When the reaction [C6H5N]H* + HfCl4 → [C6H5N]HfCl3* + HCl at a full inhibitor layer of aniline (bound by aniline + NH2* → C6H6N* + NH3; 3.8 per nm²), less one molecule per cell, on monoclinic HfO₂(001) after amination to coverages of 3.8 nm⁻² bridging NH₂ and 3.8 nm⁻² bridging OH (1.06 nm² cell, gas at 10 Pa) is calculated with transition-state theory on rev-vdW-DF2//r2SCAN+rVV10 (remark: not checked against measurements; from a constrained structure, not a true saddle; the slab has a lower form; the true top may be higher; with estimated vibrations), the log k (base 10, k in s⁻¹) for the surface reaction from the adsorbed state at 250 °C is 1.3.

We ran transition-state theory on optB88-vdW//r2SCAN+rVV10 on the reaction [C5H7O2]* + Mo(C6H6)2 → [C5H7O2]Mo(C6H6)* + C6H6 at a full inhibitor layer of acetylacetone (enol) (bound by Hacac → C5H7O2* + ½ H2; 3.4 per nm²), less one molecule per cell, on bare TiN(100) (1.78 nm² cell, gas at 10 Pa) (remark: not checked against measurements; a structure isn't fully relaxed; the top may be a constrained point on the way into the layer; with estimated vibrations) and found that its decadic logarithm of the reaction probability per incident molecule at 250 °C is -9.8.